Computed values

1. BiSbSeTe2 in R3m, +1.2% biaxial strain in the (0001) plane: PET-OMat-S+D3(BJ) (machine-learned potential) lowest ω_opt(Γ) (< 0 if imaginary) 45.61 cm⁻¹